First-principles data

Bi2CaO6Zr (R3) by LDA -> mean electron effective mass 1.00 m_e
Se2Ta (R3m), at 6 GPa by r2SCAN+D3(BJ)-ATM -> density of states within about 0.2 eV of the Fermi level 0.731 states/eV per atom, mean Fermi velocity 3.022 10⁵ m/s
In4GaAlSb6 (Cm) by r²SCAN (remark: doubtful: the gap is so narrow that the bands may be inverted) -> mean electron effective mass 0.02 m_e
PdRuSi4 (R-3m) by PET-OMat-S (machine-learned potential) -> formation energy -0.28 eV/atom